Simulation summary

[r2SCAN+rVV10] triclinic C12H19NOZn (space group P-1, No. 2): G = 4.2 GPa, E = 11.3 GPa, Poisson's ratio (μ) = 0.35, crystal density = 1.49 g/cm^3, bulk modulus = 11.9 GPa, elastic anisotropy (universal index) = 4.0
[r2SCAN+rVV10] monoclinic LiCl·2H2O (space group P21/c, No. 14): m_h* (9° from c) = 2.5 m0, m_h* along b = 14 m0, hole eff. mass (9° from bc-plane normal) = 18 m0
[r2SCAN+SOC] monoclinic PtBa6S5 (space group C2/m, No. 12): magnitude of the valence-band spin splitting = 0.00 meV, spin-splitting parameter α of the valence band = 0.00 eV Å, spin-orbit-induced spin splitting in the conduction band = 0.00 meV, spin-splitting coefficient α for conduction electrons = 0.00 eV Å
[r2SCAN] orthorhombic Ga2Os (space group Fddd, No. 70): m_h* along a = 0.13 m0, c-axis hole mass m_h,c = 0.37 m0, m_h* along b = 0.39 m0
[r2SCAN] monoclinic CuIrY2 (space group P21/m, No. 11): reflectance at 450 nm = 53 %, reflectance at 550 nm = 50 %, reflectance at 633 nm = 49 %, reflectance at 650 nm = 50 %
[r2SCAN] monoclinic InPt6Ni5 (space group P2/m, No. 10): number of 3d electrons per nickel atom in filled states = 8.7, band center ε_3d − E_F of occupied Ni states = -2.12 eV, number of 5d electrons per platinum atom in filled states = 9.0, band center ε_5d − E_F of occupied Pt states = -3.58 eV, number of 5s electrons per indium atom in filled states = 1.2, band center ε_5s − E_F of occupied In states = -7.11 eV
[r2SCAN] hexagonal Y5Ge3S (space group P63/mcm, No. 193): enthalpy of formation = -1.3 eV/atom
[r2SCAN] monoclinic Ni4La11Ge6 (space group C2/m, No. 12): reflectance at 450 nm = 48 %, reflectance at 550 nm = 49 %, reflectance at 633 nm = 50 %, reflectance at 650 nm = 50 %
[r2SCAN] MoNi9Zn2 (space group P4/mmm): average volume per atom = 11 Å^3/atom
[r2SCAN] tetragonal RuCaP (space group P4/nmm, No. 129): interband ε_2 at 0.5 eV = 12, interband ε_2 at 0.75 eV = 7.6, interband ε_2 at 1 eV = 15, interband ε_2 at 1.25 eV = 26, interband ε_2 at 1.5 eV = 16, interband ε_2 at 2 eV = 14
[HSE06] Na2UTi2Te6 (space group C2/m): calculated bandgap = 0.7 eV
[r2SCAN] TiNi12Si3 (space group P4/mmm): real permittivity ε′ at 633 nm = -11, ε″(633 nm) = 35
[r2SCAN] HfMn2 (space group R-3m): mean Bader effective charge Q_B of Hf = 1.18 e, mean Bader effective charge Q_B of Mn = -0.59 e
[r2SCAN+rVV10] Na4DySc3Te8 (space group R-3m): n-type DOS effective mass = 1.7 m0, N_c at 300 K = 5.4e+19 cm^-3, splitting between the lowest and second-lowest conduction bands = 0.00 eV, effective mass (holes) = 0.44 m0, m_dh* = 0.99 m0, valence band effective density of states N_v at 300 K = 2.5e+19 cm^-3
[r2SCAN+rVV10] Y8SiBi3Te4 (space group R-3m): plasma energy = 3.82 eV, Fermi velocity v_F (rms) = 6.77 ×10⁵ m/s, ρ·λ = 23.4 ×10⁻¹⁶ Ω m², ω_p,min = 3.81 eV, ħω_p (max) = 3.84 eV, ρ_0λ along the best axis = 23.3 ×10⁻¹⁶ Ω m²
[r2SCAN] orthorhombic Ga2Sr3Ge2 (space group Immm, No. 71): reflectance at 450 nm = 48 %, reflectance at 550 nm = 43 %, reflectance at 633 nm = 41 %, reflectance at 650 nm = 41 %